Calculated properties

Formula & Symmetry & System & Functional & Remark & Surface energy per unit area [J/m2] \\
\hline
Sr3AsP2 & P-62m & (10-10) surface & r2SCAN & - & 0.9 \\
(100)-oriented AlAgSiSe$_4$ surface & I$\bar{4}$ & - & r2SCAN+rVV10 & - & 0.8 \\
(001)-oriented SnAg$_4$Se$_5$ surface & I4/m & - & r2SCAN+rVV10 & - & 0.5 \\
(22$\bar{3}$)-oriented Ga$_{16}$Mg$_8$Si$_8$SbAs$_{31}$ surface & Cm & - & r2SCAN & - & 0.7 \\
(010)-oriented Zr$_6$Hf$_3$N surface & Cmc2$_1$ & - & r2SCAN & - & 1.9 \\
(20$\bar{2}$1)-oriented ordered Zr$_{0.25}$Ti$_{0.75}$ surface & P6$_3$/mmc & - & r2SCAN & - & 2.0 \\
(111)-oriented Sn$_{16}$Be$_{15}$MnP$_{32}$ surface & P$\bar{4}$ & - & r2SCAN & may be polar & 1.0 \\
(001)-oriented PdCd$_4$Ag$_8$Ge$_3$Te$_{12}$Se$_4$ surface & Cm & - & r2SCAN+rVV10 & - & 0.4 \\
(31$\bar{3}$)-oriented Ga$_3$YN$_4$ surface & Cm & - & r2SCAN & - & 1.2 \\
(20$\bar{2}$3)-oriented AuScSi surface & P$\bar{6}$m2 & - & r2SCAN+rVV10 & - & 1.7 \\
(10$\bar{1}$0)-oriented PuNi3-type Ir$_3$Y surface & - & - & r2SCAN & - & 2.2 \\
(301)-oriented WHg$_{12}$Mg$_3$S$_{16}$ surface & I$\bar{4}$3m & - & r2SCAN+rVV10 & perhaps lowered by a distortion & 0.3 \\
Ca2InTaO6 & P21/c & (111) surface & r2SCAN & - & 1.4 \\
CuAl5Se8 & F-43m & (110) surface & r2SCAN & - & 0.5 \\
(010)-oriented In$_3$AgGd$_2$ surface & Pmm2 & - & r2SCAN & - & 1.0 \\
Ba2Al7Si & P4mm & (103) surface & r2SCAN & - & 0.8 \\
(111)-oriented Cu$_3$BSe$_4$ surface & I$\bar{4}$2m & - & r2SCAN & - & 0.5 \\
(001)-oriented Ga$_2$Ag$_2$TeS$_3$ surface & C2 & - & r2SCAN & - & 0.4 \\
(10$\bar{1}$4)-oriented SnTi$_3$Nd$_4$O$_{14}$ surface & R$\bar{3}$m & - & r2SCAN & - & 1.3 \\
(11$\bar{2}$0)-oriented Co$_{13}$Mn$_4$Pr$_2$ surface & R3m & - & r2SCAN & - & 1.8 \\
(311)-oriented MnO$_2$ surface & Fd$\bar{3}$m & - & r2SCAN & may be polar & 1.4 \\
(23$\bar{1}$)-oriented ordered TiGe$_{0.25}$Si$_{1.75}$ surface & P$\bar{1}$ & - & r2SCAN & - & 1.6 \\
(11$\bar{1}$)-oriented Cu$_3$Pd$_4$ surface & C2/m & - & r2SCAN & - & 1.6 \\
HfSe2I2 & C2/m & (111) surface & r2SCAN & - & 0.1 \\
(110)-oriented Al$_2$Fe$_3$Th surface & Cmmm & - & r2SCAN & - & 1.6 \\
LaPt2Al3 & P6/mmm & (11-20) surface & r2SCAN & - & 1.4 \\
Mg2RhIn5 & Cmcm & (001) surface & r2SCAN & - & 0.5 \\
(001)-oriented WHf$_7$O$_{16}$ surface & P1 & - & r2SCAN & may be polar & 1.5 \\
ReGaGe & I4mm & (001) surface & r2SCAN & - & 1.8 \\
(100)-oriented AlLuO$_3$ surface & Pnma & - & r2SCAN+rVV10 & - & 2.0 \\
Cu2ZnSnTeSe3 & Cm & (20-1) surface & r2SCAN+rVV10 & - & 0.5 \\
(310)-oriented Be$_{12}$Ti surface & I4/mmm & - & r2SCAN & - & 2.6 \\